DFT results

CaYSe2F (space group P4/nmm), (100) surface, 4.0 Å film
functional: BEEF-vdW
E_vac − E_CBM: 3.71 eV

NaIBr2 (space group P63/mmc), (11-20) surface, 9.2 Å film
functional: r2SCAN
E_vac − E_CBM: 4.54 eV

Ca2RuH6 (space group Fm-3m), (111) surface, 8.2 Å film
functional: HSE12s
E_vac − E_CBM: 0.88 eV

rutile-type SiO2(100) surface, 10.5 Å slab
functional: PBEsol
E_vac − E_CBM: 3.90 eV
observed: SiO2 (amorphous): electron affinity = 0.9 eV (298 K)

Cs2PtHgBr6(100) surface (space group I4/mmm, no. 139), 15.6 Å slab
functional: SCAN+rVV10
E_vac − E_CBM: 4.60 eV

Fr2SnI4(100) surface (space group I4/mmm, no. 139), 15.3 Å slab
functional: r2SCAN
E_vac − E_CBM: 3.35 eV

Zn2PAt (space group I-42d), (110) surface, 4.2 Å film
functional: r2SCAN
E_vac − E_CBM: 3.15 eV

KInSbH(11-20) surface (space group R3m, no. 160), 9.1 Å slab
functional: r2SCAN
E_vac − E_CBM: 2.73 eV

Sr2GeO4(110) surface (space group P2_1/m, no. 11), 7.9 Å slab
functional: BEEF-vdW
E_vac − E_CBM: 2.12 eV

CdHg2STe2(100) surface (space group Imm2, no. 44), 11.2 Å slab
functional: rSCAN
E_vac − E_CBM: 4.63 eV

Ga3AlBAs5(010) surface (space group Cm, no. 8), 5.8 Å slab
functional: mBEEF
E_vac − E_CBM: 5.07 eV

Ba4Bi2O(100) surface (space group I4mm, no. 107), 10.4 Å slab
functional: HISS
E_vac − E_CBM: 1.85 eV

Ge5S2SeTe2(010) surface (space group Cm, no. 8), 4.0 Å slab
functional: MS-PBEl
E_vac − E_CBM: 4.03 eV

Cd4HgS4Se(11-20) surface (space group R3m, no. 160), 8.3 Å slab
functional: HSE06
E_vac − E_CBM: 4.13 eV

Pb2Sn2S3Se(110) surface (space group P4mm, no. 99), 11.7 Å slab
functional: HSE06
E_vac − E_CBM: 2.88 eV

Al6PAs5(010) surface (space group Cm, no. 8), 18.0 Å slab
functional: PBEsol
E_vac − E_CBM: 4.53 eV

LaCN2F(100) surface (space group Cmcm, no. 63), 5.8 Å slab
functional: HSE06
E_vac − E_CBM: 1.40 eV

Na4GaI5(100) surface (space group C2/m, no. 12), 6.6 Å slab
functional: r2SCAN
E_vac − E_CBM: 2.21 eV

Ag2SiSe3(100) surface (space group Cmc2_1, no. 36), 18.0 Å slab
functional: HSE06
E_vac − E_CBM: 3.98 eV

RbLiCdS2(010) surface (space group C2/m, no. 12), 6.3 Å slab
functional: r2SCAN
E_vac − E_CBM: 2.95 eV

NaTlO2(101) surface (space group I4_1/amd, no. 141), 8.5 Å slab
functional: r2SCAN+D3(BJ)
E_vac − E_CBM: 3.50 eV

NaBGeO4(100) surface (space group I-4, no. 82), 7.2 Å slab
functional: PBEsol
E_vac − E_CBM: 2.39 eV

Al2SSe2(010) surface (space group Imm2, no. 44), 11.3 Å slab
functional: rMS-RPBEl
E_vac − E_CBM: 3.51 eV

In2GaAlSe6(001) surface (space group C2/c, no. 15), 10.5 Å slab
functional: TASK
E_vac − E_CBM: 3.85 eV

TeSe2 (space group R-3m, no. 166), nanosheet, 3L
functional: MGGAC
E_vac − E_CBM: 5.08 eV

MgPSe3, Te_Se center in a sheet, 1/24 substitution
functional: r2SCAN+D3(BJ)
E_vac − E_CBM: 3.76 eV

MgCd2Hg2Se5(100) surface (space group I-4m2, no. 119), 6.5 Å slab
functional: PBEsol
E_vac − E_CBM: 4.34 eV

Ra2TlTaO6 (space group Fm-3m), (110) surface, 6.0 Å film
functional: r2SCAN
E_vac − E_CBM: 4.88 eV

CsRbCd2P2(11-20) surface (space group P-3m1, no. 164), 11.0 Å slab
functional: mBEEF
E_vac − E_CBM: 2.59 eV

UNI (space group P4/nmm), sheet, 2 layers
functional: HSE06+D3(BJ)
remark: doubtful
E_vac − E_CBM: 3.80 eV

InGa2As2Sb(100) surface (space group I-4m2, no. 119), 10.5 Å slab
functional: HSE06
E_vac − E_CBM: 3.92 eV

Ga4P3Sb(100) surface (space group I-42m, no. 121), 14.0 Å slab
functional: HSE06
E_vac − E_CBM: 4.36 eV